Task: estimate the scalar-relativistic LDA result for a pair of neutral Zr atoms in vacuum (collision: head-on, energy: CM frame, electronic state: lowest found) (remark: not checked against measurements).
Answer: turning-point distance for a collision energy of 1 eV 1.703 Å, turning-point distance for a collision energy of 3 eV 1.657 Å, turning-point distance for a collision energy of 10 eV 1.545 Å, turning-point distance for a collision energy of 30 eV 1.378 Å, turning-point distance for a collision energy of 100 eV 1.139 Å and turning-point distance for a collision energy of 300 eV 0.903 Å